r2SCAN meta-GGA gives BaSrAlO2(BO3) [No. 100] an energy of formation of -3.04 eV per atom.
r2SCAN meta-GGA predicts that CuNi3O4 [No. 221] has an energy of formation of -1.02 eV per atom.
r2SCAN meta-GGA gives Be3Co2S5 [No. 119] an energy of formation of -0.91 eV per atom.
r2SCAN meta-GGA predicts that Mn3SiH [No. 99] has an energy of formation of -0.21 eV per atom.
r2SCAN meta-GGA predicts that CsCoF3 [No. 166] has an energy of formation of -2.58 eV per atom.
r2SCAN meta-GGA gives MnNiAs [No. 131] an energy of formation of -0.24 eV per atom.
r2SCAN meta-GGA predicts that LaYMn2Si2 [P4mm] has an energy of formation of -0.62 eV per atom.
r2SCAN meta-GGA predicts that Sr2B2O5 [No. 125] has an energy of formation of -2.95 eV per atom.